r2SCAN gives the (110) surface of Hf2Zr6Pd3Ag (space group P4/mmm) a work function of 3.79 eV.

r2SCAN+rVV10 gives trigonal Bi$_2$Mg$_2$Sr (space group P$\bar{3}$m1) a volume per atom of 31.6 A^3/atom.

r2SCAN predicts that Ca2Al2SiO7 (space group P-421m) has a formation energy per atom of -3.30 eV/atom. Experiment gives it a formation enthalpy of -3981.7 kJ/mol (gehlenite, 298.15 K).

diffusion Monte Carlo on cohesion (with LDA's fixed nodes) gives monoclinic Ca$_4$AsCl$_5$ (space group C2/m) an E$_{coh}$ (DMC) of 4.15 eV/atom.

HSE06 gives Li2CdGeO4 (space group Pmn21) a calculated band gap of 4.18 eV.

r2SCAN with independent particles and HSE06's gap gives triclinic Hf$_{15}$SiO$_{32}$ (space group P1) (gap: HSE06, wavelength: 589, thickness: 500) a difference in optical absorption threshold between polarizations of 0.45 eV, an absorption coefficient at 589 nm of 0.00 per μm, a theoretical maximum solar cell efficiency for a film 500 nm thick of 0.0 %, an ion-clamped dielectric constant within the independent-particle approximation (IPA) of 4.19 and a V$_d$ of 49.7.

derived from DFT (r2SCAN) predicts that tetragonal CuNaO (space group I4/mmm) has a r²SCAN bandgap before the G₀W₀ correction of 1.67 eV.

r2SCAN gives trigonal MgBa$_3$Si$_2$O$_8$ (space group P$\bar{3}$m1) a calculated band gap of 5.55 eV.

G0W0@r2SCAN predicts that tetragonal In$_3$AgP$_2$Te$_2$ (space group P$\bar{4}$m2) has a lowest direct r2SCAN+G0W0 bandgap of 0.72 eV and a r2SCAN-based G0W0 direct–fundamental gap difference of 0.00 eV.

r2SCAN predicts that the (001) surface of Cr2Th3N6 (space group I4/mmm) has a work function of 2.76 eV.

r2SCAN predicts that the (10$\bar{1}$1) hexagonal Sn$_3$AgHf$_5$ surface (space group P6$_3$/mcm) (remark: perhaps lowered by a distortion) has a surface energy per unit area of 1.52 J m⁻².

r2SCAN+DMFT at 600 K with a fixed double counting, paramagnetic predicts that G-phase Al$_{16}$Co$_7$Zr$_6$ has an E$_g$ (DMFT, paramagnetic) of 0.0 eV, a mass enhancement m*/m from DFT+DMFT of 1.16, a largest DMFT instantaneous on-site magnetic moment (z component) of 1.35 Bohr magnetons and a DMFT long-time local moment along one axis in the paramagnetic state, maximum over sites of 0.21 Bohr magnetons.

QSGW with the vertex predicts that monoclinic Ca$_3$K$_2$I$_8$ (space group C2/m) has a quasiparticle band gap from QSGW including vertex corrections of 6.65 eV and a minimum direct band gap from QSGW with vertex corrections of 6.69 eV.

r2SCAN+rVV10 predicts that the (2 0 1) orthorhombic ZrHf$_2$N$_4$ surface (space group Pnma) (remark: perhaps lowered by a distortion) has a surface energy per unit area of 2.10 J m⁻².

AMSET (on r2SCAN's bands) predicts that orthorhombic ZrSrSe$_3$ (space group Pnma) has an electron drift mobility in the PV cell of 18.0 cm² V⁻¹ s⁻¹ and a μ$_h$ in the photovoltaic cell of 28.2 cm² V⁻¹ s⁻¹.

r2SCAN predicts that rhombohedral Ni$_{15}$Mn$_2$Ca$_2$ (space group R$\bar{3}$m) has a calculated band gap of 0.00 eV.

r2SCAN predicts that Mn3Pt7 (space group Cmmm) has a modulus of rigidity (G) of 88 GPa and a Young modulus of 231 GPa.

r2SCAN predicts that tetragonal ordered Mg$_{0.5}$Zn$_{0.5}$SiP$_2$ (space group I$\bar{4}$) has a total magnetic moment per atom of 0.00 μB per atom.

r2SCAN gives the (4 1 1) cubic Ga$_4$Ni$_4$La$_3$ surface (space group I$\bar{4}$3m) a surface energy per unit area of 1.30 J m⁻².

r2SCAN gives tetragonal LaBaF$_5$ (space group P4/nmm) a modulus of rigidity (G) of 35 GPa and a Young modulus of 91 GPa.

r2SCAN predicts that the (110) surface of TaCuAl (space group Amm2) has a surface energy per unit area of 2.35 J m⁻².

r2SCAN+rVV10 gives the (3 1 1) rock-salt CsF surface (space group Fm$\bar{3}$m) a surface energy per unit area of 0.37 J m⁻².

r2SCAN gives orthorhombic ZnPdY (space group Pnma) (no spin) a modulus of rigidity (G) of 24.2 GPa and a Young modulus of 67.2 GPa.

r2SCAN predicts that the (221) surface of Mg3GaN (space group Pm-3m) has a work function of 3.62 eV.